DFT results

1. CaMgO$_{10}$Ti$_{4}$ [Amm2], +0.5% uniaxial strain parallel to [001]: DFT-r2SCAN (remark: doubtful) average electron effective mass 1.36 mₑ